When the ligand transfer O* + BBr3 → O-BBr2* + Br*, which hands Br to a top Mg atom (originally bonded to 5 O) on clean MgO(100) surface (1.41 nm² cell) is calculated with r2SCAN+rVV10 (remark: the saddle may be that of another motion), the bromine-magnesium distance in the transition-state geometry, for the bond that forms is 3.02 angstrom, the boron-oxygen distance in the transition-state geometry, for the bond that forms is 1.33 angstrom, the interatomic B-Br distance in the activated complex (bond cleaved by the reaction) is 4.73 angstrom and the lower bound on ν‡, the imaginary frequency at the saddle point is 21 cm^-1.